Calculated properties

Q: What does rMS-RPBEl give for the (101) facet of AgMgZr [P4/nmm] (12.6 Å film) (remark: doubtful: it includes the strain energy of another functional's geometry)?
A: The E_surf is 1.36 J/m2.

Q: What does HISS give for the (11-20) facet of C2N2NbZr3 [P-6m2] (7.9 Å film) (remark: doubtful: it includes the strain energy of another functional's geometry)?
A: The E_surf is 3.17 J/m2.

Task: estimate the HISS result for the (001) facet of pyrite-type lithium superoxide (4.8 Å film) (remark: doubtful: it includes the strain energy of another functional's geometry).
Answer: E_surf -0.48 J/m2

Task: estimate the MACE-MPA-0 (machine-learned potential) result for the (001) facet of Br6Hg3Se2Zr [P21/c] (6.8 Å film).
Answer: E_surf 0.18 J/m2

Q: What does SevenNet-0 (machine-learned potential) give for the (001) facet of IPdTe [P42/mmc] (5.6 Å film)?
A: The E_surf is 0.02 J/m2.

Task: estimate the PBEsol result for the (100) facet of Ba2GaPdRh [P4/nmm] (8.9 Å film).
Answer: E_surf 0.74 J/m2

Task: estimate the PET-OMat-S (machine-learned potential) result for the (110) surface of MgScCu2 [Fm-3m] (4.5 Å film).
Answer: E_surf 1.15 J/m2

Task: estimate the MS-B86bl result for the (10-10) facet of Ca2Ga3Ru [P63/mmc] (4.7 Å film) (remark: doubtful: it includes the strain energy of another functional's geometry).
Answer: E_surf 0.80 J/m2